Task: estimate the r2SCAN+D4 result for BaSr5SSe3Te2 (space group #8) (-1.6% uniaxial strain along [100]).
Answer: calculated bandgap energy 2.19 eV

Q: What does r2SCAN+rVV10 give for ZrV2S4Se2 (space group P-3m1) (-2.25% biaxial strain in the (0001) plane, other dimensions held)?
A: The calculated bandgap energy is 0.00 eV.